Computed values

Formula  Space group  Theory  Remark  Mixing enthalpy with respect to P4/mmm Li2HfZn3 and P4/mmm Li2HfIn3 [meV/atom]
Li2HfZn2In  I4/mmm  optB86b-vdW  doubtful: it includes the strain energy of another functional's geometry  4.770
Li4Hf2ZnIn5  I4/mmm  optB86b-vdW  doubtful: it includes the strain energy of another functional's geometry  3.921